Calculated properties

compound & symmetry & case & method & remark & spin polarisation in the vicinity of the Fermi level [%] \\
\hline
tetragonal Zr$_{5}$RuCo$_{4}$ (110) surface & P4/mmm & 4.5 Å thick & DFT-HSE06 & doubtful & -25.37 \\